monoclinic MgZnS<sub>2</sub> in Cm, monoclinic, biaxial ε<sub>∥</sub> = +2.4%, (001) plane by r2SCAN -> strain energy 8.880 meV per atom, average in-plane stress (σ<sub>xx</sub> + σ<sub>yy</sub>)/2 (tensile > 0) 2.838 GPa